First-principles data

According to r²SCAN+rVV10, Al3Sc(111) on LaOCl(001) (matlockite structure) has a separation between the metal and substrate slabs of 2.88 angstrom.
At the r²SCAN+rVV10 level, Mg(0001) on top of rock salt-type ZrC(110) shows a separation between the metal and substrate slabs of 2.14 angstrom.
According to r²SCAN+rVV10, Ir(111) on Ca-ended CaSnO3(010) (orthorhombic perovskite structure) has a separation between the metal and substrate slabs of 2.35 angstrom.
At the r²SCAN+rVV10 level, Pb(111) on top of rock salt-type CaO(001) shows a separation between the metal and substrate slabs of 3.05 angstrom.
At the r²SCAN+rVV10 level, Cr(110) on top of rock salt-type SrO(001) shows a separation between the metal and substrate slabs of 2.72 angstrom.
According to r²SCAN+rVV10, Ni(111) on top of Ga2O3(010) (β-gallia type) has a separation between the metal and substrate slabs of 1.79 angstrom.
At the r²SCAN+rVV10 level, Tl(0001) on top of rutile-type SnO2(110) shows a separation between the metal and substrate slabs of 1.90 angstrom.
At the r²SCAN+rVV10 level, Ni(111) on top of Zr-terminated orthorhombic perovskite-type SrZrO3(010) shows a separation between the metal and substrate slabs of 1.84 angstrom.